DFT results

ordered InP0.5Sb0.5 [P-4m2] | r2SCAN | cell volume per atom 30.2 Å³/atom